First-principles data

We ran r2SCAN on neutral v_O in MgYSc2O [P4/mmm] (30-atom supercell, referenced to the pure elements) and found that its E_form is 7.00 eV.
We ran LDA on a neutral Zn-on-Sn antisite (9-fold site) in Co2ZnSn4 [R-3m] (28-atom cell, from the pure elements) (remark: doubtful: it includes the strain energy of another functional's geometry) and found that its E_form is 0.91 eV.
When a neutral As interstitial in In2AlAs3 [P21] (48-atom cell, from the pure elements) is calculated with HSE06 (remark: doubtful: it includes the strain energy of another functional's geometry), the E_form is 3.35 eV.
We ran HSE06 on neutral Sc_Ge in Sc5Ge2Te2 [Cmce] (36-atom supercell, referenced to the pure elements) (remark: doubtful: it includes the strain energy of another functional's geometry) and found that its E_form is 3.80 eV.
We ran PET-MAD-S 1.6 (machine-learned potential) on a neutral Rh vacancy (site 1 of 5) in ScZr3Rh12 [P4/mmm] (32-atom cell, from the pure elements) and found that its E_form is 2.10 eV.
When neutral v_Pd in FePtPdCu [I-4m2] (32-atom supercell, referenced to the pure elements) is calculated with PBEsol, the E_form is 2.03 eV.
We ran PBEsol on neutral v_Bi (12-fold site) in La7Bi3N2 [I4/mmm] (24-atom supercell, referenced to the pure elements) and found that its E_form is 4.05 eV.
When neutral v_Si (site 1 of 4) in Sn4Si4C5Ge3 [P1] (32-atom supercell, referenced to the pure elements) is calculated with PBEsol, the E_form is -0.60 eV.
We ran r2SCAN on neutral Va_B (4-fold site) in VB3 [R-3m] (in the vanadium-rich limit, using a cell of 32 atoms) and found that its E_form is 1.43 eV.
When neutral v_Fe in FeNbF6 [Fm-3m] (32-atom supercell, referenced to the pure elements) is calculated with r2SCAN+rVV10 (remark: doubtful: the run may have ended in a false, metastable or unconverged electronic or spin state), the E_form is -0.63 eV.
We ran PBEsol on a neutral Ti vacancy in Ti2Mo2C3 [R-3m] (28-atom cell, from the pure elements) and found that its E_form is 7.53 eV.
We ran r2SCAN+rVV10 on a neutral He interstitial in CaNi2RuO6 [R3] (40-atom cell, from the pure elements) and found that its E_form is 1.14 eV.
When a neutral W interstitial in W2S3Se [Pc] (48-atom cell, from the pure elements) is calculated with rVV10, the E_form is 5.25 eV.
We ran r2SCAN+rVV10 on a neutral In vacancy (9-fold site) in Ni3AuIn2 [P-6m2] (36-atom cell, from the pure elements) and found that its E_form is 3.14 eV.
We ran r2SCAN on a neutral O vacancy (site 2 of 3) in Sr3Mn2O7 [I4/mmm] (48-atom cell, from the pure elements) (remark: not the ground state) and found that its E_form is 3.08 eV.
When neutral Ir_Al in Zr2Ir2NiCuAl2 [P-4m2] (32-atom supercell, referenced to the pure elements) is calculated with r2SCAN+rVV10 (remark: doubtful: it includes the strain energy of another functional's geometry), the E_form is 1.52 eV.
We ran PBEsol on a neutral Hf-on-Mo antisite in HfMoGe [P31m] (27-atom cell, from the pure elements) and found that its E_form is -0.16 eV.
We ran HSE06 on a neutral Sn vacancy in LaAu5Ga2Sn [P4/mmm] (36-atom cell, from the pure elements) (remark: doubtful: it includes the strain energy of another functional's geometry) and found that its E_form is 0.73 eV.
When a neutral H interstitial in Ca2RhPt3 [R-3m] (24-atom cell, from the pure elements) is calculated with PBEsol, the E_form is 0.20 eV.
When neutral v_Zn (site 1 of 4) in Mg4Zn4S5Se3 [P3m1] (48-atom supercell, referenced to the pure elements) is calculated with AM05 (remark: doubtful: it includes the strain energy of another functional's geometry), the E_form is 4.14 eV.
When neutral v_Ni in Ca2MgNi2 [P4/mbm] (30-atom supercell, referenced to the pure elements) is calculated with PBEsol, the E_form is 0.16 eV.
We ran SevenNet-0 (machine-learned potential) on neutral Cr_Ga in CrGaAl2 [I4/mmm] (32-atom supercell, referenced to the pure elements) and found that its E_form is 0.08 eV.
When neutral v_Bi in a sheet of Bi2S2Se (35-atom supercell, referenced to the pure elements) is calculated with r2SCAN, the E_form is 4.14 eV.
When neutral v_Ge (site 7 of 9) in Ge9Si2C [P3m1] (48-atom supercell, referenced to the pure elements) is calculated with HSE06 (remark: doubtful: it includes the strain energy of another functional's geometry), the E_form is 2.17 eV.
We ran HSE06 on a neutral B vacancy in Co4B6O13 [I-43m] (46-atom cell, from the pure elements) (remark: not the ground state; doubtful: it includes the strain energy of another functional's geometry) and found that its E_form is 11.07 eV.
We ran r2SCAN+D4 on a neutral S vacancy (site 1 of 2) in Zn3SSe2 [P3m1] (36-atom cell, from the pure elements) and found that its E_form is 4.27 eV.
We ran r2SCAN on neutral Ir_Mo in MoIr2Co [I4/mmm] (32-atom supercell, referenced to the pure elements) and found that its E_form is 1.03 eV.
When neutral v_Ca in CaGa3Al [I4mm] (25-atom supercell, referenced to the pure elements) is calculated with AM05 (remark: doubtful: it includes the strain energy of another functional's geometry), the E_form is 2.53 eV.
When neutral v_Pt (site 3 of 3) in Y2Pt4InGa3 [P-4m2] (30-atom supercell, referenced to the pure elements) is calculated with MACE-MPA-0 (machine-learned potential), the E_form is 1.87 eV.
When neutral Ar_i in LaIr6Sn4 [P-6m2] (33-atom supercell, referenced to the pure elements) is calculated with PBEsol, the E_form is 6.92 eV.
When neutral La_Mg in MgLaCuGa [F-43m] (32-atom supercell, referenced to the pure elements) is calculated with r2SCAN+SOC (remark: doubtful), the E_form is 0.68 eV.
We ran SCAN+rVV10 on neutral v_Sr (9-fold site) in Sr5Ge2Sb [Fmmm] (32-atom supercell, referenced to the pure elements) (remark: doubtful: it includes the strain energy of another functional's geometry) and found that its E_form is 1.84 eV.